Calculated properties

At the DFT-HSE06 level, a N-on-O substitution in amorphous La18.18Hf18.18O63.64 (mean over sites) (remark: this method failed its lab check; a learned potential made the glass) shows a donor level (+/0) above E_v of 2.20 eV, a donor ionization energy (+/0) of 3.13 eV, an acceptor ionization energy (0/-) of 2.20 eV, an acceptor level (0/-) below E_c of 3.13 eV, a transition level (+/-) above E_v of 2.20 eV and a transition level (+/-) below E_c of 3.13 eV. At the r2SCAN+rVV10 level, amorphous 65.2HfO2·8.7Y2O3·17.4ZrO2·8.7MgO (remark: a learned potential made the glass) shows a ⟨Z*⟩ of Hf of 4.93 e, a ⟨Z*⟩ of Mg of 2.16 e, a ⟨Z*⟩ of O of -2.49 e, a ⟨Z*⟩ of Y of 3.96 e and a ⟨Z*⟩ of Zr of 5.04 e.